r²SCAN+rVV10 predicts that monoclinic Pb3US6 (space group P2_1/c, monoclinic) has a volume of 25.9 Å³/atom.
r2SCAN predicts that Sr4LaZn5 (space group P4/mmm) has a site moments (La) of 0.11 μB.